trigonal Cu3In (space group P-3m1, #164), at 2 GPa by PW91 -> average Fermi velocity 8.582 10⁵ m/s
LaIn3 (space group Pm-3m) by LDA (remark: doubtful) -> average Fermi velocity 5.800 10⁵ m/s
trigonal CoZnO2 (space group P3m1, #156) by PW91 (remark: not the ground state) -> average Fermi velocity 1.400 10⁵ m/s, spin polarization around the Fermi energy -46.66 %, largest on-site spin moment 2.332 Bohr magnetons
HgZn2Sn (space group F-43m), at 3 GPa by PBE+D3(BJ) -> average Fermi velocity 11.70 10⁵ m/s